Calculated properties

compound, case, functional, remark, result
α-cristobalite SiO2(101) with 4.9 Si-CH3 per nm², "etch step (*O)3Si(CH3) + HF(g) → (*O)3SiF + CH4(g) (HF replacing CH3), A = 1.63 nm² per surface cell", transition-state theory on HSE06-D3(BJ)//r2SCAN+rVV10, r2SCAN+rVV10 missed its lab check on barriers, "log10 of the rate per vacant site in s⁻¹ for barrier crossing from the gas phase, 1 Torr and 25 °C -24.8; log10 of the rate per vacant site in s⁻¹ for barrier crossing from the gas phase, 1 Torr and 250 °C -13.1; log10 of the rate per vacant site in s⁻¹ for barrier crossing from the gas phase, 1 Torr and 600 °C -6.8; log10 k (k in s⁻¹) at 25 °C, starting from the adsorbed state -21.6; log10 k (k in s⁻¹) at 250 °C, starting from the adsorbed state -7.3; log10 k (k in s⁻¹) at 600 °C, starting from the adsorbed state 0.3"
dimer-reconstructed Si(100)-(2×1) surface with each dimer atom capped by one H, "etch step (*Si)2(*SiH)SiH + H2(g) → (*Si)2SiH2 + *SiH2 (H2 breaking the Si-Si dimer bond), A = 1.18 nm² per surface cell", transition-state theory on ωB97M-V//r2SCAN+rVV10, r2SCAN+rVV10 missed its lab check on barriers, "log10 of the rate per vacant site in s⁻¹ for barrier crossing from the gas phase, 1 Torr and 25 °C -40.2; log10 of the rate per vacant site in s⁻¹ for barrier crossing from the gas phase, 1 Torr and 250 °C -20.9; log10 of the rate per vacant site in s⁻¹ for barrier crossing from the gas phase, 1 Torr and 600 °C -10.6"